Computed values

formula; space group; method; strongest infrared line [cm-1]; strongest infrared line's intensity [km/mol]; total infrared intensity [km/mol]; highest polar longitudinal frequency [cm-1]
manganese(III) phosphate; Pnma; r2SCAN+U and HSE06; 925; 1470; 6123; 1212
barium samarium selenide BaSm2Se4; Pnma; r2SCAN+rVV10 and r2SCAN; 131; 483; 1892; 219
ZnSiN2; I-42d; r²SCAN; 718; 1354; 4111; 1020
Sr3Ca3As4P2; P-62m; r2SCAN+rVV10 and r2SCAN; 228; 1056; 2876; 266
CsIn3F10; Pmma; r²SCAN; 515; 460; 3207; 591
strontium tetrachloroaluminate; I41/acd; r2SCAN+rVV10 and r2SCAN; 488; 883; 2013; 548
MgGeIrO6; P-31c; r2SCAN and HSE06; 519; 4028; 9161; 720
rubidium hexachloroplatinate; Fm-3m; r2SCAN+rVV10 and r2SCAN; 329; 330; 480; 340
TlCd(NO2)3; R3; r²SCAN; 1284; 2332; 4403; 1383
Ba8SrB6N12; Pm-3m; r²SCAN; 1644; 10929; 24444; 1726
NaIO3; Pnma; r²SCAN; 737; 507; 1806; 831
cesium mercury fluoride Cs2HgF4; I4/mmm; r²SCAN; 341; 372; 1285; 383
lanthanum silver tantalum oxide LaAgTa2O7; I-4m2; r²SCAN; 196; 4161; 12919; 898
KZnBr3·2H2O; P21/c; r²SCAN; 3101; 1141; 5875; 3746
MgMnTi(PO4)3; Cc; PBEsol+U; 894; 2079; 21486; 1236
strontium dysprosium aluminum oxide SrDy2Al2O7; I4/mmm; r²SCAN; 469; 2803; 9397; 807
cobalt tin fluoride CoSnF4; P-1; r2SCAN+U and HSE06; 388; 251; 1868; 514
silver titanium telluride Ag4TiTe4; I-42m; r2SCAN+rVV10 and r2SCAN; 250; 229; 500; 255
Mg14CdZnO16; Pmmm; r²SCAN; 352; 4938; 19365; 709
Sc2Se2S; Immm; r²SCAN; 200; 1139; 3863; 369
rhodonite (CaMn4Si5O15); -; r2SCAN+U and HSE06; 938; 2077; 17437; 1128
SrAu2GeS4; I222; r2SCAN+rVV10 and r2SCAN; 366; 304; 1528; 388
lithium ditungstate; P-1; r²SCAN; 627; 1512; 8434; 1000
calcium magnesium iron hydride Ca4Mg4Fe3H22; P-43m; r²SCAN; 892; 6647; 26212; 1768
LiP5; Pna21; r²SCAN; 361; 164; 966; 495
triclinic bikitaite (LiAlSi2O6·H2O); -; r²SCAN; 1104; 899; 8742; 3758
barium palladium tantalum oxide Ba4PdTaO8; Cmmm; r2SCAN and HSE06; 534; 2025; 14033; 661
praseodymium zirconium fluoride PrZr3F15; R3m; r²SCAN; 548; 1649; 8443; 664
cubic K2SiF6; Fm-3m; r²SCAN; 732; 1516; 2099; 807
tantala; C2; r²SCAN; 405; 2171; 7476; 831
Al5Sb3Se3; Pmm2; r2SCAN+rVV10 and r2SCAN; 323; 858; 3467; 418
Sn2(BF4)F3; Pnma; r2SCAN+rVV10 and r2SCAN; 1059; 770; 4346; 1106